Simulation summary

Calculations on the (100) surface of RhNi3 [I4/mmm] (5.3 Å film) with HSE (remark: doubtful: the cells may be in different spin or electronic states, so their differences needn't come from the stated change) yield a density of states within about 0.2 eV of the Fermi level of 0.231 states/eV per atom, a spin polarisation near the Fermi level of -2.36 % and a largest spin moment on one atom of 1.102 μB. With GGA-PBEsol, we obtain for ordered Sr0.5Ca0.5RuPb2O6 [P-1, No. 2] a volume of 13.9 Å³ per atom.